Calculated properties

When a single Ru atom adsorbed on W(100) is calculated with r2SCAN+rVV10 (remark: the slab's magnetism may be an artefact), the shortest distance to an W atom at the transition state of the lowest-barrier hop is 2.35 Å, the height above the topmost atom of the clean surface at the saddle point of the lowest-barrier hop is 1.87 Å, the Bader charge in the transition state (TS) of the easiest hop is -0.54 e and the absolute value of the Hirshfeld-projected spin moment on the adatom, easiest-hop TS is 0.80 Bohr magnetons.